Computed values

When tetragonal NaBaNb2O6 in P4/mmm (wavelength: 633, thickness: 10) is calculated with DFT-r2SCAN, the CIELAB red–green component is -1, the yellowness (b*) is -25, the chroma C* is 25, the fraction of incident solar radiation absorbed by a flat surface is 53 %, the luminous transmittance in daylight (10 nm film) is 98 % and the width of the energy window where the principal components of Re ε differ in sign is 0.00 eV.
We ran DFT-r2SCAN on tetragonal MgZr4N5 in I4/m (wavelength: 633, thickness: 10) and found that its CIELAB red–green component is -8, its yellowness (b*) is 50, its chroma C* is 50, its fraction of incident solar radiation absorbed by a flat surface is 34 %, its luminous transmittance in daylight (10 nm film) is 68 % and its width of the energy window where the principal components of Re ε differ in sign is 0.00 eV.
When monoclinic Ho5S7 in C2/m (wavelength: 633, thickness: 10) is calculated with DFT-PBEsol, the CIELAB red–green component is 1, the yellowness (b*) is -9, the chroma C* is 9, the fraction of incident solar radiation absorbed by a flat surface is 74 %, the luminous transmittance in daylight (10 nm film) is 81 % and the width of the energy window where the principal components of Re ε differ in sign is 0.65 eV.
When AlB2 in P6/mmm (wavelength: 250, thickness: 10) is calculated with DFT-PBEsol, the CIELAB red–green component is 3, the yellowness (b*) is 7, the chroma C* is 8, the fraction of incident solar radiation absorbed by a flat surface is 25 %, the luminous transmittance in daylight (10 nm film) is 56 % and the width of the energy window where the principal components of Re ε differ in sign is 0.15 eV.